Calculated properties

* Si(100)-(2×1), with one H on each dimer atom, carrying the product of Mo(MeCp)(CO)2(NO) → Mo(MeCp)(CO)(NO)* + CO, reaction MoH(MeCp)(CO)(NO)* + H2 → MoH2(CO)(NO)* + MeCpH, lateral cell area 1.18 nm², under 10 Pa of gas: transition-state theory on ωB97M-V//r2SCAN+rVV10 (remark: not checked against measurements; other bonds change too) Arrhenius activation energy of the gaseous product's desorption step, 250 °C 1.69 eV, 250 °C desorption rate constant of the gaseous product, as log10(k/s⁻¹) 1.8
* Cu2O(100) with 5.6 bridging OH per nm² (a model of copper's native oxide), carrying the product of Mo(C6H6)2 → C12H11Mo* + H* (by C-H scission), reaction Mo(C6H6)(C6H5)* + H2 → Mo(C6H5)(H2)* + C6H6 (with the co-reactant's H-H bond parted), lateral cell area 1.43 nm², under 10 Pa of gas: transition-state theory on rev-vdW-DF2//r2SCAN+rVV10 (remark: not checked against measurements; a higher saddle may lie on the way; a lower path may exist; an approximate top, which may be no true saddle; an unconfirmed saddle; the precursor's own reaction is doubtful; with estimated vibrations) log10 of the net rate per site in s⁻¹ at 150 °C, for this reaction in the absence of competing ones -12.9, log10 of the net rate per site in s⁻¹ at 250 °C, for this reaction in the absence of competing ones -9.7, log10 of the net rate per site in s⁻¹ at 350 °C, for this reaction in the absence of competing ones -7.5, log10 of the net rate per site in s⁻¹ at 450 °C, for this reaction in the absence of competing ones -5.9
* clean (0001) facet of Ru, reaction CoCp2 → C10H9Co* + H* (by C-H scission; CoCp2 = bis(cyclopentadienyl)cobalt) at a full inhibitor layer of acetic acid (bound by AcOH → C2H3O2* + ½ H2; 7.6 per nm²), lateral cell area 1.57 nm², under 10 Pa of gas: transition-state theory on optB88-vdW//r2SCAN+rVV10 (remark: not checked against measurements; from a constrained structure, not a true saddle; the inhibitors move aside, over an unknown barrier; with estimated vibrations) log10 of the surface reaction rate constant relative to the adsorbed state, k in s⁻¹, T = 250 °C -41.0
* TiN(100) (clean surface), reaction MoCl5 → MoCl4* + Cl* at a full inhibitor layer of pentanenitrile (bound by BuCN → C5H8N* + ½ H2; 2.8 per nm²), less one molecule per cell,, lateral cell area 1.78 nm², under 10 Pa of gas: transition-state theory on optB88-vdW//r2SCAN+rVV10 (remark: not checked against measurements; an unconfirmed saddle; its electronic state is in doubt; the product can fall back, so it assumes a further step that takes 1 s; with estimated vibrations) log10 of the net rate per site in s⁻¹ at 250 °C, for this reaction in the absence of competing ones 1.8, log10 of the net rate per site in s⁻¹ at 400 °C, for this reaction in the absence of competing ones 1.5, log10 of the net rate per site in s⁻¹ at 550 °C, for this reaction in the absence of competing ones 1.3
* amorphous Si3N4 with 4.3 NH2 and 4.3 NH per nm², reaction N-[C6H12BO2]* + Hf(NMe2)4 → N-Hf(NMe2)3* + [C6H12BO2]NMe2 (Hf(NMe2)4 = tetrakis(dimethylamido)hafnium) at a full inhibitor layer of pinacolborane (bound by HBpin + H* → BC6H12O2* + H2; 1.7 per nm²), less one molecule per cell,, 1.16 nm² cell: ωB97M-V//r2SCAN+rVV10 (remark: not checked against measurements; crowded by its periodic images; its edge-sharing tetrahedra may be unusually reactive; one patch of a glass that a learned potential made; the slab has a lower form) Ea from the adsorbed state 2.37 eV
* amorphous HfO2 with 6.7 × 10¹⁴ F atoms/cm², reaction F* + HfCp(NMe2)3 → NMe2* + Hf(C5H5)F(NMe2)2 (HfCp(NMe2)3 = (cyclopentadienyl)tris(dimethylamido)hafnium), lateral cell area 1.19 nm², under 10 Pa of gas: transition-state theory on optB88-vdW//r2SCAN+rVV10 (remark: r2SCAN+rVV10 missed its lab check on sticking probabilities; one patch of a glass that a learned potential made; the saddle may be that of another motion; the slab has a lower form) Ea(from adsorbed state, 250 °C) in the Arrhenius rate law 0.84 eV, log10 of the surface reaction rate constant relative to the adsorbed state, k in s⁻¹, T = 250 °C 7.0, log kb (base 10, backward reaction, s⁻¹) at 250 °C 8.4, decadic logarithm of the reaction probability per incident molecule at 250 °C 0.0
* clean (111) facet of Cu, (1-ethyl-1,4-cyclohexadiene)(ethylbenzene)ruthenium adsorbed on a full inhibitor layer of aniline (bound by aniline → C6H6N* + ½ H2; 5.4 per nm²), less one molecule per cell,, cell footprint 1.48 nm²: rev-vdW-DF2//r2SCAN+rVV10 (remark: not checked against measurements) ΔE_ads for the molecularly adsorbed state (negative = stable) -0.61 eV
* pristine NiSi(010) in the Pnma setting, where b is the smallest lattice parameter, reaction [C6H5N]H* + Hf(NMe2)4 → [C6H5N]Hf(NMe2)3* + HNMe2 (Hf(NMe2)4 = tetrakis(dimethylamido)hafnium) at a full inhibitor layer of aniline (bound by aniline → C6H6N* + H*; 2.7 per nm²), less one molecule per cell,, lateral cell area 1.13 nm², under 10 Pa of gas: transition-state theory on optB88-vdW//r2SCAN+rVV10 (remark: not checked against measurements; the slab has a lower form; with estimated vibrations) Ea(from adsorbed state, 250 °C) in the Arrhenius rate law 0.58 eV, log10 of the surface reaction rate constant relative to the adsorbed state, k in s⁻¹, T = 250 °C 2.6, log kb (base 10, backward reaction, s⁻¹) at 250 °C 5.1, decadic logarithm of the reaction probability per incident molecule at 250 °C -4.5
* Mo(110)-(2×1)-O (0.5 ML, threefold hollow sites), reaction [C2H6N]* + Ru(EtCp)2 → EtCp* + [C2H6N]Ru(EtCp) (Ru(EtCp)2 = bis(ethylcyclopentadienyl)ruthenium) at a full inhibitor layer of (dimethylamino)trimethylsilane (bound by SiMe3(NMe2) → SiC3H9* + C2H6N*; 1.1 per nm²), cell footprint 1.82 nm²: r2SCAN+rVV10 (remark: not checked against measurements; a structure isn't fully relaxed; from a constrained structure, not a true saddle; the products lie above the transition state) apparent activation energy relative to the separated reactants 2.39 eV
* amorphous TiO2 with 4.1 OH/nm², bis(acetylacetonato)dicarbonylruthenium adsorbed, lateral cell area 1.46 nm², under 10 Pa of gas: transition-state theory on optB88-vdW//r2SCAN+rVV10 (remark: not checked against measurements; a lower, reacted state exists; one patch of a glass that a learned potential made) base-10 logarithm of the equilibrium fractional coverage of the intact adsorbate at 250 °C, without reactions -3.3
* amorphous SiO2 with 4.1 F per nm², reaction F* + Hf(MeCp)2Me(OMe) → OMe* + Hf(MeCp)2MeF (Hf(MeCp)2Me(OMe) = methoxo(methyl)bis(methylcyclopentadienyl)hafnium), 1.45 nm² cell, gas at 10 Pa: transition-state theory on optB88-vdW//r2SCAN+rVV10 (remark: r2SCAN+rVV10 missed its lab check on sticking probabilities; a higher saddle may lie on the way; an unconfirmed saddle; from a constrained structure, not a true saddle; one patch of a glass that a learned potential made; the adsorbed molecule has a nearly broken bond; the slab has a lower form) log10 of the surface reaction rate constant relative to the adsorbed state, k in s⁻¹, T = 250 °C 6.9
* amorphous MoO3 with 4.1 OH per nm² (a model of molybdenum's native oxide), carrying the product of Ru(dmbd)(CO)3 → Ru(dmbd)(CO)2* + CO, reaction Ru(dmbd)(CO)2* + H2 → Ru(dmbd)(CO)2(H2) (which leaves the surface), lateral cell area 1.46 nm², under 10 Pa of gas: transition-state theory on optB88-vdW//r2SCAN+rVV10 (remark: not checked against measurements; a lower path may exist; a spin crossing wasn't calculated; a structure isn't fully relaxed; its electronic state is in doubt; no saddle was found; one patch of a glass that a learned potential made; the precursor's own reaction is doubtful) log10 of the net rate per site in s⁻¹ at 150 °C, for this reaction in the absence of competing ones -11.3, log10 of the net rate per site in s⁻¹ at 250 °C, for this reaction in the absence of competing ones -7.7, log10 of the net rate per site in s⁻¹ at 350 °C, for this reaction in the absence of competing ones -5.3, log10 of the net rate per site in s⁻¹ at 450 °C, for this reaction in the absence of competing ones -3.6
* pristine cubic TaN(100), distorted, pentakis(dimethylamido)tantalum adsorbed on a full inhibitor layer of acetic acid (bound by AcOH → C2H3O2* + ½ H2; 5.2 per nm²), lateral cell area 1.54 nm², under 10 Pa of gas: transition-state theory on optB88-vdW//r2SCAN+rVV10 (remark: not checked against measurements; its electronic state is in doubt; the ideal slab's distortion is peculiar to this cell; with estimated vibrations) base-10 logarithm of the equilibrium fractional coverage of the intact adsorbate at 250 °C, without reactions -9.3
* w-CoO(0001) with a bridging OH density of 5.7 × 10¹⁴ cm⁻² (Co native oxide model), reaction Ru(tmm)(CO)3 → C7H5O3Ru* + H* (by C-H scission, and then H2O leaves to the gas; Ru(tmm)(CO)3 = tricarbonyl(trimethylenemethane)ruthenium) at a full inhibitor layer of (dimethylamino)trimethylsilane (bound by SiMe3(NMe2) + H* → SiC3H9* + C2H7N; 2.8 per nm²), less one molecule per cell,, lateral cell area 1.40 nm², under 10 Pa of gas: transition-state theory on HSE06-D3(BJ)//r2SCAN+rVV10 (remark: not checked against measurements; with estimated vibrations) Ea(from adsorbed state, 250 °C) in the Arrhenius rate law 1.22 eV, log10 of the surface reaction rate constant relative to the adsorbed state, k in s⁻¹, T = 250 °C 0.5, log kb (base 10, backward reaction, s⁻¹) at 250 °C 8.8, Arrhenius activation energy of the gaseous product's desorption step, 250 °C 0.83 eV, 250 °C desorption rate constant of the gaseous product, as log10(k/s⁻¹) 8.8, decadic logarithm of the reaction probability per incident molecule at 250 °C -10.2
* clean (111) facet of Pt, tetrakis(dimethylamido)hafnium adsorbed on a full inhibitor layer of acetic acid (bound by AcOH → C2H3O2* + ½ H2; 7.2 per nm²), lateral cell area 1.67 nm², under 10 Pa of gas: transition-state theory on optB88-vdW//r2SCAN+rVV10 (remark: not checked against measurements; with estimated vibrations) base-10 logarithm of the equilibrium fractional coverage of the intact adsorbate at 250 °C, without reactions -9.1
* clean (110) facet of W, reaction LaCp3 → C15H14La* + H* (by C-H scission; LaCp3 = tris(cyclopentadienyl)lanthanum) at a full inhibitor layer of (dimethylamino)trimethylsilane (bound by SiMe3(NMe2) → SiC5H14N* + ½ H2; 2.0 per nm²), less one molecule per cell,, cell footprint 1.48 nm²: r2SCAN+rVV10 (remark: an unconfirmed saddle) length of the reacting C–H bond in the transition-state structure 1.13 Å, length of the reacting H–W bond in the transition-state structure 2.06 Å, length of the reacting C–W bond in the transition-state structure 2.75 Å
* TiC(100) (clean surface), bis(cyclopentadienyl)ruthenium adsorbed, cell footprint 1.21 nm²: r2SCAN+rVV10 (remark: not checked against measurements) ΔE_ads for the molecularly adsorbed state (negative = stable) -0.69 eV
* hydroxyl-covered hexagonal La2O3(0001) (OH coverage 10.0 nm⁻²), reaction O-H* + Hf(NMe2)4 → O-Hf(NMe2)3* + HNMe2 (Hf(NMe2)4 = tetrakis(dimethylamido)hafnium) at a full inhibitor layer of aniline (bound by aniline + OH* → C6H6N* + H2O; 3.3 per nm²), cell footprint 1.20 nm²: rev-vdW-DF2//r2SCAN+rVV10 (remark: not checked against measurements; a higher saddle may lie on the way; an unconfirmed saddle; the slab has a lower form; the surface has many forms, and lower ones may exist) apparent activation energy relative to the separated reactants 1.57 eV, Ea from the adsorbed state 2.23 eV, transition-state energy difference between the inhibited and uninhibited surfaces (inhibited − uninhibited, each at its best site) 2.85 eV
* 4H-SiC(0001), with one OH on each top Si atom, reaction O-H* + Ru(PhEt)(Et-chd) → O-Ru(Et-chd)(PhEt·H)* (Ru(PhEt)(Et-chd) = (1-ethyl-1,4-cyclohexadiene)(ethylbenzene)ruthenium), 0.98 nm² cell, gas at 10 Pa: transition-state theory on r2SCAN+rVV10 (remark: this method missed its lab check on sticking probabilities; a lower path may exist; crowded by its periodic images; on the hexagonally stacked one of this polytype's two terraces; with estimated vibrations) log10 of the pre-exponential factor for the reaction from the adsorbed state in s⁻¹ at 250 °C 11.7, log10 of the surface reaction rate constant relative to the adsorbed state, k in s⁻¹, T = 250 °C -8.8